Formula, Space group, Theory, Atomic volume [A^3/atom]
Pd3Pt3Sc2, "Pmmm, no. 47", SevenNet-l3i5 (machine-learned potential), 16